Crystal; Symmetry; Method; Remark; E_f [eV/atom]; experiment
TaNb3As2P2; Cm; DFT (PBEsol); -; -0.89; -
Cu2Zn3O5; R3m; SevenNet-l3i5 (machine-learned potential); -; -1.01; -
ZnO; F-43m; vdW-DF; -; -1.69; ZnO (zincite, P63mc): formation enthalpy -348.3 kJ/mol, or -1.805 eV/atom (298 K)
Cd5BeSe6; P-3m1; DFT (PBEsol); -; -0.41; -
InSn; Pm-3m; revPBE; -; 0.06; -
SbTaBr8; P2/m; r2SCAN+D3(BJ)-ATM; -; -1.01; -
Al4Se3S; P3m1; PBE+D3(BJ); -; -0.71; -
baddeleyite-type HfO2; -; DFT (PBE); doubtful: it includes the strain energy of another functional's geometry; -3.57; formation enthalpy -1140 kJ/mol, or -3.93 eV/atom (monoclinic, 298 K)
KNiMo2O8; P-3m1; PBE+U; -; -1.85; -
beta-AgBiSe2; -; DFT (PBEsol); -; -0.26; AgBiSe2 (P-3m1): formation enthalpy -94.1 kJ/mol (298 K, EMF)
CdCu5; P6/mmm; PET-OMAD-S (machine-learned potential); -; 0.09; -
ZrSn2GeO8; I-4; rSCAN; doubtful: it includes the strain energy of another functional's geometry; -2.24; -
Pt2SSe3; P2/m; r2SCAN+D3(BJ); -; -0.46; -
AlB5N4As2; P3m1; rVV10; -; 0.10; -
W2S3Te; P3m1; PBE+D3(BJ); -; -0.69; -
CoPd2NiAl4; I4mm; DFT (PBEsol); -; -0.72; -
Sr6CN2S; P4/mmm; DFT (r2SCAN); -; -0.49; -
CrNbC2; R-3m; SevenNet-0 (machine-learned potential); -; -0.15; -
InGaAlAs3; P3m1; DFT (PBEsol); -; -0.29; -
GeScInTe4; Cccm; DFT (PBE); -; -0.45; -
Zr3TaC4; Pm-3m; AM05; -; -0.85; -
Pt7FeNi8; Fmmm; MACE-MPA-0 (machine-learned potential); -; -0.11; -
Mg2CdZn2S5; Imm2; DFT-LDA; doubtful: it includes the strain energy of another functional's geometry; -1.08; -
InAlPAs; Pm; DFT (PBEsol); -; -0.33; -
Li2PtPdZn4; R-3m; r2SCAN+rVV10; doubtful: it includes the strain energy of another functional's geometry; -0.51; -
VBiAl2O6; R3; DFT (r2SCAN); doubtful: it includes the strain energy of another functional's geometry; -2.55; -
ordered GaP0.375As0.625; R3m; PET-MAD-S 1.6+D3(BJ) (machine-learned potential); -; -0.46; -
InOBr; Fddd; DFT (PBEsol); doubtful: it includes the strain energy of another functional's geometry; -0.95; -
Hf4AuAgAl6; C2/m; DFT (PBE); doubtful: it includes the strain energy of another functional's geometry; -0.44; -
ordered In0.6Ga0.4Sb; R3m; DFT (PBE); doubtful: it includes the strain energy of another functional's geometry; -0.11; -
PbGeSi2O8; C2; DFT (PBE); doubtful: it includes the strain energy of another functional's geometry; -1.83; -
Sm2NiC4; Ibam; DFT (PBE); -; -0.20; -